First-principles data

formula; space group; system; method; remark; ⁵⁵Mn NQCC (eQV_zz/h) [MHz]; EFG asymmetry parameter η
4H-silicon carbide; P6_3mc, No. 186; Mn_Si defect, 4H polytype, charge 0, spin 3/2, on the hexagonal site of Si, about C3v symmetry, nucleus: Mn with 4 C at 1.96 to 2.00 Å, part of the defect and with the most spin; HSE06; "not checked against measurements; may be spin-contaminated"; -94.9; 0.00